DFT results

sapphire (Al2O3), carbon-vacancy pair (C_{Al}–V_{Al}), charge +3, spin 5/2, about C1 symmetry, nucleus: O with 3 Al at 1.86 to 1.94 Å, 8.9 Å from the atom with the most spin, mean of 2 alike
functional: r2SCAN on HSE06 geometries
¹⁷O NQCC: -11.1 MHz
Voronoi spin population of the atom: 0.686 electrons